Computed values

Within r2SCAN+rVV10, a Si dangling bond (backed by three Si, a centre of the Pb family) near the interface of SiO2/Si(001) (0.9 Å into the Si from interface 1, total charge 0, reaction: Si-F + H2O → Si-OH + HF) (remark: one path at one site in one model; not checked against measurements) is found to have an energy of the transition state relative to the neutral passivated site alone and H2O in the gas of 0.87 eV.
Within hybrid DFT (HSE06), Si DB with Si_2O backbonding near the HfO2/Si(001) interface (0.4 Å into the Si from interface 1, the upper (001) face of Si against HfO2, total charge 0, reaction: Si-F + H2O → Si-OH + HF) (remark: one path at one site in one model; an end point may not be fully relaxed; more than one step, with one saddle converged; not checked against measurements) is found to have an energy of the transition state relative to the neutral passivated site alone and H2O in the gas of 0.87 eV.
a C3≡Si• dangling bond near the SiO2/4H-SiC(11-20) interface (0.8 Å into the 4H-SiC from interface 1, total charge 0, reaction: Si-H + H2O → Si-OH + H2) was studied in HISS (remark: one path at one site in one model; more than one step, with one saddle converged; not checked against measurements), where its energy of the transition state relative to the neutral passivated site alone and H2O in the gas equals 1.64 eV.
Within hybrid DFT (HSE06), a Ga dangling bond (backed by three N) near the interface of SiO2 on the polar faces of GaN (0.7 Å into the GaN from interface 1, the Ga face, (0001), of GaN against SiO2, total charge 0, reaction: among the atoms of Ga-F + H2O, a step that breaks Ga-O, Ga-F and O-H and forms Ga-O, Ga-O and F-H) (remark: one path at one site in one model; a more direct path may be much lower; an end point may not be fully relaxed; may include a change elsewhere in the stack; not checked against measurements) is found to have an energy of the transition state relative to the neutral passivated site alone and H2O in the gas of 0.15 eV.